Crystal, Space group, System, Theory, Remark, Result
GeIrTi(11-20), P-6m2, 8.5 Å slab, r²SCAN, -, specific surface energy 2.1 J/m^2
Zr4TiC5, R-3m, "neutral Ti-on-Zr antisite (site 1 of 2), 30-atom cell, from the pure elements", OFR2, doubtful: it includes the strain energy of another functional's geometry, energy of formation 0.5 eV
S10Sn3Zr2, P-3m1, -, r2SCAN+D3(BJ), -, cell parameter a 3.664 angstrom; c-axis lattice parameter 29.52 angstrom
Co7Ru5, P-6m2, "iron dopant on a cobalt site (site 2 of 4), x_Fe = 4.76%", r²SCAN, -, cell parameter a 2.620 angstrom; c-axis lattice parameter 24.46 angstrom; average distance from the dopant site to its 12 nearest neighbors 2.549 angstrom; relative change in volume per atom 0.196 %
CoMg2Zn3, R-3m, "neutral zinc on the magnesium site, vs. pure elements, 24 atoms/cell", MACE-MPA-0 (machine-learned potential), -, energy of formation 0.4 eV
Hf3PtS8, P2/m, -, rVV10, -, lowest zone-center optical phonon frequency (negative if imaginary) 41.94 1/cm
SrZnB2O5, C2, -, r²SCAN, -, cell parameter a 6.227 angstrom; lattice parameter b 9.087 angstrom; c-axis lattice parameter 3.809 angstrom
Cu6MnPt2(100), C2/m, 21.0 Å slab, LDA, not the ground state, magnetic moment 0.4 μB/atom
Ag2HgS3SeSi, Cm, -, PBEsol, -, electron effective mass m* 0.12 m₀
AgAuLaPd, R3m, "neutral gold vacancy defect, vs. pure elements, 32 atoms/cell", r2SCAN+SOC, doubtful: it includes the strain energy of another functional's geometry, energy of formation 1.3 eV
Ti3Pt, Pm-3n, "Cd substituting for Ti, 16.7% Cd", PBEsol, -, density of states within about 0.4 eV of the Fermi energy 1.102 states/eV per atom
MnSb2Sr(100), P4/nmm, 6.5 Å slab, SCAN+rVV10, not the ground state, density of states within about 0.2 eV of the Fermi energy 0.517 states/eV per atom; spin polarization near the Fermi level 42.37 %; maximum site-projected spin moment 3.139 μB
AlMn2Si, -, "(100)-cut slab, about 8 Å thick, orientation given in the ordered crystal's axes, with gallium in place of the outermost aluminum", PBEsol, -, magnetic moment 1.2 μB/atom
Mn7Nb6(10-11), R-3m, 8.2 Å slab, r²SCAN, doubtful, specific surface energy 1.9 J/m^2
F4MgPd, Cmmm, -, MS0, -, density of states within about 0.2 eV of the Fermi energy 0.793 states/eV per atom
Mo6PS7Sr, R-3, far configuration, r²SCAN, "doubtful: the cell, or its vacuum, may be too small for this result", pair interaction energy E_int (negative values indicate attraction) -0.127 eV
Hg2O4S, P2/c, -, rev-vdW-DF2, -, hole effective mass m_h* harmonically averaged over directions 0.498 m₀
ordered Ge0.9375Si0.0625, Cm, "neutral germanium vacancy defect (site 13 of 15), 64-atom host supercell", HSE06, -, calculated energy gap between occupied and unoccupied states 0.000 eV
LTO La2NiO4, -, "scandium dopant on a lanthanum site, x_Sc = 25%", PBEsol, doubtful, density of states within about 0.4 eV of the Fermi energy 0.109 states/eV per atom; net spin magnetic moment per cell 0.000 μB; maximum site-projected spin moment 1.279 μB
Ba2Ga3Pt4Sb, C222, "strontium dopant on a barium site, on 1 of 6 sublattice sites", PBEsol, -, substitutional energy -0.1 eV
β-MoB2, R-3m, -, HSE06, -, density of states within about 0.4 eV of the Fermi energy 0.240 states/eV per atom
Ca2Ga3Pd4Sb, P-4m2, "neutral calcium on the palladium site (site 1 of 3), vs. pure elements, 30 atoms/cell", r2SCAN+SOC, -, energy of formation 2.0 eV
rock-salt SrS, Fm-3m, "(110) surface, 8.4 Å film", HSE06, -, electron affinity 1.7 eV
Sr2MgAu3Al4, C222, "Tl substituting for Al (site 1 of 3), 1 in 12", r²SCAN, -, substitutional energy 1.0 eV